Computed values

Task: estimate the DFT-HSE06 result for PbNbNO₂ (P4/mmm).
Answer: theoretical minimum direct band gap 0.595 eV

Q: What does HSE06+D3 give for SiBiSe₃ (R-3)?
A: The theoretical minimum direct band gap is 1.469 eV.